First-principles data

Formula & System & Method & Remark & Result \\
\hline
bare Ag(111) & ordered monolayer of the phosphonic acid C12H24F3O3P (R-PO(OH)2 → RPO3H* + ½ H2, R = 12,12,12-trifluorododecyl), 3.47 molecules per nm², 1 per cell & rev-vdW-DF2 & not checked against measurements & reaction energy per molecule (from the uncoated surface and the gas, negative if favourable) -2.02 eV; reaction energy per area (from the uncoated surface and the gas, negative if favourable) -7.0 eV/nm²; work function of the uncoated surface 4.81 eV \\
bare α-Al2O3(0001) & ordered monolayer of the carboxylic acid C7H5F9O2 (R-COOH → RCOO* + H*, R = 1H,1H,2H,2H-perfluorohexyl, H* on a surface anion), 2.04 molecules per nm², 2 per cell & BEEF-vdW on rev-vdW-DF2 geometries & not checked against measurements; includes a rearrangement of the surface; a surface atom has sunk, which raises the work function, and another form may be as low & reaction energy per molecule (from the uncoated surface and the gas, negative if favourable) -2.64 eV \\
bare wurtzite ZnO(10-10) & ordered monolayer of the carboxylic acid C12H24O2 (R-COOH → RCOO* + H*, R = undecyl, H* on a surface anion), 3.98 molecules per nm², 2 per cell & r²SCAN+rVV10 on rev-vdW-DF2 geometries & not checked against measurements & reaction energy per molecule (from the uncoated surface and the gas, negative if favourable) -3.07 eV \\
unmodified AlN (10-10) surface & ordered monolayer of the thiol C12H23F3S (R-SH → RS* + H*, R = 12,12,12-trifluorododecyl, H* on a surface anion), packing density 4.32 molecules/nm², 2 per supercell & optB88-vdW on rev-vdW-DF2 geometries & not checked against measurements & reaction energy per molecule (from the uncoated surface and the gas, negative if favourable) -4.40 eV \\
bare Ir(111) surface & ordered monolayer of the alkyne C10H18 (R-C≡CH → RCC* + ½ H2, R = octyl), packing density 4.49 molecules/nm², 2 per supercell & optB88-vdW on rev-vdW-DF2 geometries & not checked against measurements; a thicker slab probably binds a little more strongly & reaction energy per molecule (from the uncoated surface and the gas, negative if favourable) -2.33 eV \\
bare tetragonal SrTiO3(001), TiO2-ended & ordered monolayer of the thiol C6H6S (R-SH → RS* + H*, R = phenyl, H* on a surface anion), 2.2 molecules per nm², 2 per cell & r²SCAN+rVV10 on rev-vdW-DF2 geometries & not checked against measurements & reaction energy per molecule (from the uncoated surface and the gas, negative if favourable) -1.89 eV \\
H–Ge(111) (one H on each surface Ge) & ordered monolayer of the alkyne C8H6 (Ge-H* + R-C≡CH → Ge-CH=CHR*, R = phenyl), packing density 4.81 molecules/nm², 2 per supercell & rev-vdW-DF2 & not checked against measurements & reaction energy per molecule (from the uncoated surface and the gas, negative if favourable) -2.21 eV; reaction energy per area (from the uncoated surface and the gas, negative if favourable) -10.7 eV/nm² \\
bare Ni(111) surface & ordered monolayer of the phosphonic acid C12H11O3P (R-PO(OH)2 → RPO3H* + ½ H2, R = biphenyl-4-yl), packing density 3.21 molecules/nm², 1 per supercell & r²SCAN+rVV10 on rev-vdW-DF2 geometries & not checked against measurements & reaction energy per molecule (from the uncoated surface and the gas, negative if favourable) -2.53 eV; work function of the uncoated surface 5.04 eV \\
bare Pt(111) surface & ordered monolayer of the alcohol C4H10O (R-OH → RO* + ½ H2, R = butyl), packing density 5 molecules/nm², 1 per supercell & BEEF-vdW on rev-vdW-DF2 geometries & not checked against measurements & reaction energy per molecule (from the uncoated surface and the gas, negative if favourable) 0.48 eV; work function of the uncoated surface 5.92 eV \\
bare Al(111) & ordered monolayer of the carboxylic acid C8H8O2 (R-COOH → RCOO* + ½ H2, R = benzyl), 3.63 molecules per nm², 1 per cell & r²SCAN+rVV10 on rev-vdW-DF2 geometries & not checked against measurements; a thicker slab binds a little more weakly & reaction energy per molecule (from the uncoated surface and the gas, negative if favourable) -2.33 eV \\
unpassivated (110) face of rutile-structured TiO$_{2}$ & ordered monolayer of the carboxylic acid C11H5F17O2 (R-COOH → RCOO* + H*, R = 1H,1H,2H,2H-perfluorodecyl, H* on a surface anion), packing density 3.49 molecules/nm², 2 per supercell & optB88-vdW on rev-vdW-DF2 geometries & not checked against measurements; sensitive to the slab's thickness; protons moved, so the layer isn't quite the equation's product & reaction energy per molecule (from the uncoated surface and the gas, negative if favourable) -2.77 eV \\
bare ZrN(100) & ordered monolayer of the thiol C18H38S (R-SH → RS* + ½ H2, R = octadecyl), 3.18 molecules per nm², 1 per cell & r²SCAN+rVV10 on rev-vdW-DF2 geometries & not checked against measurements & reaction energy per molecule (from the uncoated surface and the gas, negative if favourable) -3.57 eV; work function of the uncoated surface 2.28 eV \\